Computed values

According to MACE-MPA-0 (machine-learned potential), Sc3AlN in P63/mmc has a lowest q = 0 optical phonon frequency ν_opt (minus sign if imaginary) of 90.67 1/cm. According to DFT (PBEsol), Sn3Ge2C in I-4m2 (-1% uniaxial strain along [001]) has a lowest q = 0 optical phonon frequency ν_opt (minus sign if imaginary) of 43.38 1/cm. At the DFT (PBEsol) level, ScW in P4/nmm shows a lowest q = 0 optical phonon frequency ν_opt (minus sign if imaginary) of 112.6 1/cm, an ab-plane electron-phonon resistivity at 300 K of 15.48 μΩ·cm, a phonon resistivity ρph parallel to c at T = 300 K of 37.35 μΩ·cm, an electron-phonon coupling constant λ of 0.234 and an electronic mean free path ℓ at 300 K of 8.455 nm. At the DFT (PBEsol) level, Mg2CdHg4S7 in No. 160 shows a lowest q = 0 optical phonon frequency ν_opt (minus sign if imaginary) of 16.94 1/cm. At the PET-MAD-S 1.6 (machine-learned potential) level, Ru2GaP in P4/mmm shows a lowest q = 0 optical phonon frequency ν_opt (minus sign if imaginary) of 85.71 1/cm. According to DFT (PBEsol), Cd3SSe2 in Cmc21 has a lowest q = 0 optical phonon frequency ν_opt (minus sign if imaginary) of 35.37 1/cm, an average κL at 300 K of 7.278 W/m·K and a directionally averaged lattice thermal conductivity at 300 K without isotope scattering of 7.457 W/m·K. At the HSE06 hybrid DFT level, Ga2AlB3N2P4 in No. 8 (+1.5% isotropic strain within the (001) plane) shows a lowest q = 0 optical phonon frequency ν_opt (minus sign if imaginary) of 103.0 1/cm. According to r2SCAN meta-GGA, ZrSn3O8 in No. 47 has a lowest q = 0 optical phonon frequency ν_opt (minus sign if imaginary) of 76.66 1/cm, an average κL at 300 K of 32.01 W/m·K and a directionally averaged lattice thermal conductivity at 300 K without isotope scattering of 33.23 W/m·K. At the DFT (PBEsol) level, Tl3NbO4 in No. 44 (P = 6 GPa) shows a lowest q = 0 optical phonon frequency ν_opt (minus sign if imaginary) of 23.89 1/cm, a direction-averaged optical dielectric constant of 6.637 and a directionally averaged long-wavelength refractive index of 2.576. According to DFT (PBEsol), rock-salt SnTe in No. 225 ([110] axis strained by +3%, remaining dimensions unchanged) (remark: doubtful: the k-mesh, or the interpolation on it, may be too coarse) has a lowest q = 0 optical phonon frequency ν_opt (minus sign if imaginary) of -37.57 1/cm. At the HSE06 hybrid DFT level, L12 Pd3Ag (-2.25% equibiaxial strain in (001), other strain components zero) shows a lowest q = 0 optical phonon frequency ν_opt (minus sign if imaginary) of 150.4 1/cm. According to HSE06+D3(BJ), C2H3AgClN in P21/m (at 4.5 GPa) has a lowest q = 0 optical phonon frequency ν_opt (minus sign if imaginary) of 37.01 1/cm. According to DFT-LDA, InSnP in No. 216 (remark: doubtful) has a lowest q = 0 optical phonon frequency ν_opt (minus sign if imaginary) of 41.65 1/cm. At the PET-OMat-S (machine-learned potential) level, NiAs-type AlAs in P63/mmc (+2% uniaxial strain along [0001]) shows a lowest q = 0 optical phonon frequency ν_opt (minus sign if imaginary) of 133.6 1/cm. At the PET-OMat-S (machine-learned potential) level, In2Al2N3Sb in No. 6 (+1.5% isotropic strain within the (100) plane) shows a lowest q = 0 optical phonon frequency ν_opt (minus sign if imaginary) of 65.91 1/cm. According to DFT (PBEsol), Sc3Co6AlIn2 in C2/m has a lowest q = 0 optical phonon frequency ν_opt (minus sign if imaginary) of 95.53 1/cm. At the DFT (PBEsol) level, BaTiP2O8 in No. 164 shows a lowest q = 0 optical phonon frequency ν_opt (minus sign if imaginary) of -79.42 1/cm, a direction-averaged optical dielectric constant of 3.718, a directionally averaged long-wavelength refractive index of 1.928 and an optical anisotropy Δn (ne − no) of -0.082. At the PET-OMat-S+D3(BJ) (machine-learned potential) level, AlB4N5 in No. 44 shows a lowest q = 0 optical phonon frequency ν_opt (minus sign if imaginary) of 286.0 1/cm, an average κL at 300 K of 168.6 W/m·K and a directionally averaged lattice thermal conductivity at 300 K without isotope scattering of 190.1 W/m·K. According to DFT (PBEsol), RhPtAl2 in No. 139 has a lowest q = 0 optical phonon frequency ν_opt (minus sign if imaginary) of 56.20 1/cm. At the DFT (PBEsol) level, HfAgSn2 in No. 123 shows a lowest q = 0 optical phonon frequency ν_opt (minus sign if imaginary) of 82.26 1/cm, an ab-plane electron-phonon resistivity at 300 K of 26.70 μΩ·cm, a phonon resistivity ρph parallel to c at T = 300 K of 24.98 μΩ·cm, an electron-phonon coupling constant λ of 0.707 and an electronic mean free path ℓ at 300 K of 5.533 nm. According to DFT (PBEsol), Na2HgSiSSe3 in No. 8 has a lowest q = 0 optical phonon frequency ν_opt (minus sign if imaginary) of 46.62 1/cm. According to optB88-vdW, SnAs2Te4 in No. 166 has a lowest q = 0 optical phonon frequency ν_opt (minus sign if imaginary) of -42.27 1/cm. According to r2SCAN meta-GGA, Sc4La3BiO12 in No. 1 (-1% isotropic strain within the (001) plane) has a lowest q = 0 optical phonon frequency ν_opt (minus sign if imaginary) of 39.20 1/cm, a direction-averaged optical dielectric constant of 4.888 and a directionally averaged long-wavelength refractive index of 2.211. At the DFT (PBEsol) level, MgYCo4 in No. 216 shows a lowest q = 0 optical phonon frequency ν_opt (minus sign if imaginary) of 143.4 1/cm.